Simulation summary

Crystal; Symmetry; Case; Functional; M_tot (q = +2) [μB]; M_tot (q = +1) [μB]; M_tot (q = 0) [μB]; M_tot (q = -1) [μB]
monoclinic HfO2; P21/c; Zr on Hf's site next to a vacancy of O; HSE; 0; 1; 0; 1